We ran LDA on a Zr-for-Sr substitution (Zr_Sr) in Al2CuSr (#166) (1 out of 8) and found that its mean density of states in a window of roughly ±0.4 eV centred on EF is 0.545 states/eV per atom.
We ran PBEsol on BaPbCa2SbBiS (I4mm) and found that its formation energy per atom is -1.02 eV atom⁻¹.